compound & case & functional & remark & result \\
\hline
4H-silicon carbide & vacancy–boron complex ($\mathrm{V_{Si}}$–$\mathrm{B_{C}}$), on the hexagonal site of Si and the quasi-cubic site of C, net spin 2 μB at charge -1 and 1 μB at charge -2 & r2SCAN + one-dimensional multiphonon theory with HSE06 coupling & the same atoms are lower as another defect; from an extrapolated curve; other routes probably dominate; such values missed their lab check badly, and real capture can be far faster & direct multiphonon hole capture cross-section at 300 K, charge state -2 5.7e-24 cm² \\
product complex of the gas-phase ligand exchange Nb(N(CH3)2)5 + Si2H6 → NbH(N(CH3)2)4 + CH3N(CH3)SiH2SiH3 & singlet & PBE0-D3(BJ)//ωB97X-D3(BJ) & not checked against measurements & 298 K enthalpy referenced to the isolated reactants -2.2 kJ mol⁻¹ \\